DFT results

Task: estimate the ωB97M-V/SMD//B3LYP-D4 result for the aqueous cleavage of the Si-O bond of Si(NH2)3-OSiH3 (a cluster model of silicon oxynitride) by H2F3⁻ (3 further explicit waters, etchant at 1 mol/L, associative path) (remark: this method missed its lab check).
Answer: relative Gibbs energy of the pre-reactive complex (25 °C, separated reactants as zero) -0.3 kJ mol⁻¹, relative Gibbs energy of TS1 (Si-F bond forming and H transfer, 25 °C, separated reactants taken as zero) 21.0 kJ mol⁻¹, G_rel of the 1st intermediate (adduct, T = 25 °C, referenced to separated reactants) -45.0 kJ mol⁻¹, relative Gibbs energy of TS2 (2 H transfers, 25 °C, separated reactants = 0) -18.1 kJ mol⁻¹, G(INT2, adduct) − G(separated reactants) at 25 °C -49.9 kJ mol⁻¹ and Gibbs free energy of TS3 (Si–O bond formation with H transfer) relative to the separated reactants at 25 °C -8.3 kJ mol⁻¹

Task: estimate the LC-ωPBE-D3(BJ)/SMD//B3LYP-D4 result for Si–N bond scission by aqueous HF/H₃PO₄ in the SiN_x model cluster Si(NH₂)(OH)₂-NHSiH₃ (3 further explicit waters, etchant at 1 mol/L, its parts already together, associative path) (remark: this method missed its lab check).
Answer: relative Gibbs energy of the pre-reactive complex (25 °C, separated reactants as zero) -13.7 kJ mol⁻¹, first transition-state free energy referenced to the reactants at infinite separation (silicon–oxygen bond formation, 25 °C) 7.5 kJ mol⁻¹, G_rel of the 1st intermediate (adduct, T = 25 °C, referenced to separated reactants) -19.3 kJ mol⁻¹, relative Gibbs energy of TS2 (hydrogen transfer, 25 °C, separated reactants as zero) -13.8 kJ mol⁻¹, G(INT2, adduct) − G(separated reactants) at 25 °C -46.7 kJ mol⁻¹ and Gibbs free energy of TS3 (Si–F bond formation with H transfer) relative to the separated reactants at 25 °C -10.4 kJ mol⁻¹

Task: estimate the PBE0-D3(BJ)/SMD//B3LYP-D4 result for the aqueous cleavage of the Si-N bond of Si(OH)3-N(SiH3)2 (a cluster model of silicon nitride) by HF with H3O⁺ (3 further explicit waters, etchant at 1 mol/L, its parts already together, associative path) (remark: this method missed its lab check).
Answer: relative Gibbs energy of the pre-reactive complex (25 °C, separated reactants as zero) 13.2 kJ mol⁻¹

Q: What does ωB97M-V/SMD//B3LYP-D4 give for aqueous Y-O scission with HF₂⁻ as the etching species (Y(OH)₂(H₂O)-OY(OH)₂(H₂O) cluster for Y₂O₃) (3 further explicit waters, etchant at 1 mol/L, a path on which the metal first binds the new group) (remark: this method missed its lab check; includes the metal's uptake of water; the metal may hold too few waters; forms with a further bridge, which can be much lower, were left out)?
A: The relative Gibbs energy of the pre-reactive complex (25 °C, separated reactants as zero) is -78.6 kJ mol⁻¹, the first transition-state free energy referenced to the reactants at infinite separation (yttrium–fluorine bond formation, 25 °C) is -65.6 kJ mol⁻¹, the relative Gibbs energy of intermediate 1 (bond intact, new group other than H2O on the metal center, 25 °C, separated reactants = 0) is -122.3 kJ mol⁻¹, the Gibbs free energy change ΔG on going from the separated reactants to the second TS (Y–F bond formation) at 25 °C is -97.8 kJ mol⁻¹ and the ΔG‡ for Y-O bond cleavage via TS3 measured from the separated reactants at 25 °C is -101.4 kJ mol⁻¹.